{"compound": "a shorted capacitor of tetragonal (P4mm) BaTiO3 (001) between Ir-ended IrAl(001) electrodes", "system": "17 cation planes thick, ending in TiO2, CsCl-type IrAl strained to fit the film, abrupt single-domain model", "method": "r²SCAN+rVV10", "remark": "not checked against measurements; the electrode is strained by up to 6.2%; carriers spilled into the film in r2SCAN+rVV10, so barriers and fields reflect a pinned band edge, not the interface", "normal component of the zero-field polarisation for the structure at the film's mid-thickness [μC cm⁻²]": 27.4, "electric flux density D at mid-thickness of the film [μC cm⁻²]": 26.6}
{"compound": "a shorted capacitor of polar (Pca21) Hf0.5Zr0.5O2 (111) between Ru(0001) electrodes", "system": "6 cation planes thick, ordered alloy, hcp Ru strained to fit the film, abrupt single-domain model, polarization counted from cubic fluorite, with 1/2 O added for each outermost cation at its top interface, polarized toward the top interface", "method": "r²SCAN+rVV10", "remark": "not checked against measurements", "out-of-plane zero-field polarization of the structure at the film center, relative to cubic fluorite [μC cm⁻²]": 38.8, "electric flux density D at mid-thickness of the film [μC cm⁻²]": 40.6, "relative change in out-of-plane lattice spacing from bulk to film center at the same in-plane lattice [%]": -0.1, "avg. out-of-plane polar cation–anion offset (bulk) [Å]": 0.17}
{"compound": "shorted metal-ferroelectric-metal structure of Pca2_1 Hf₀.₅Zr₀.₅O₂(001) with Ti-terminated TiN(111) as top and bottom electrodes", "system": "6-cation-layer ordered-alloy film, NaCl-type TiN coherently strained to it, single domain, atomically abrupt interfaces, cubic fluorite as the polarization reference", "method": "r²SCAN+rVV10", "remark": "not checked against measurements; the film is so thin that its interfaces distort its middle; the film became distorted at an interface", "out-of-plane zero-field polarization of the structure at the film center, relative to cubic fluorite [μC cm⁻²]": 45.2, "electric flux density D at mid-thickness of the film [μC cm⁻²]": 43.9, "relative change in out-of-plane lattice spacing from bulk to film center at the same in-plane lattice [%]": 0.3}